YLuAl2O6 (P-3m1, #164), +3.6% axial strain in the [0001] direction | MACE-MPA-0+D3(BJ) (machine-learned potential) | strain-induced change in total energy 7.622 meV/atom | uniaxial stress (+ tensile, − compressive) 5.935 GPa
Ga3PAsSb (P3m1, #156) | LDA | average DOS within approximately ±0.2 eV of the Fermi level 0.030 states/eV per atom
Ta2ReMoS8 (Pmm2, #25) | LDA | computed E_gap 0.00 eV
Al4P3N (P-43m, #215) | PET-OMAD-S (machine-learned potential) (remark: without LO-TO splitting) | ω_max(Γ) 513 cm^-1
Li8VO6 (R-3, #148), (0001) biaxial strain, ε∥ = +2%, ε⊥ = 0 | PBE (remark: doubtful) | average DOS within approximately ±0.4 eV of the Fermi level 0.235 states/eV per atom | spin polarisation near the Fermi level 99.31 %
In3GaSe4 (P3m1, #156) | PBE+D3(BJ) | mean atomic volume 28.0 Å^3/atom
ScNbS4 (P2/m, #10), +0.75% isotropic strain within the (100) plane | PBE+D3(BJ) | lattice parameter a 5.536 Å | unit-cell parameter b 3.513 Å | c-axis length 6.185 Å | density ρ 3.673 g cm⁻³ | mean distance to the closest neighbouring atom 2.462 Å | smallest first-neighbour distance of scandium 2.532 Å
fluorite PrO2, pressure: 12 GPa | PBEsol | lattice parameter a 5.256 Å | density ρ 7.910 g cm⁻³ | mean distance to the closest neighbouring atom 2.276 Å | smallest first-neighbour distance of praseodymium 2.276 Å | longest center-to-vertex distance in the Pr coordination polyhedron 2.276 Å | ΔV/V0 -5.532 % [measured: PrO2 (fluorite type (C1), Fm-3m) at ambient pressure: a = 5.39 Å]